Calculated properties

Cr2AlGaS6 in Cm | HSE06 (remark: doubtful: it includes the strain energy of another functional's geometry) | energy of mixing from CrAlS3 and CrGaS3 in the Cmc21 structure -0.038 meV/atom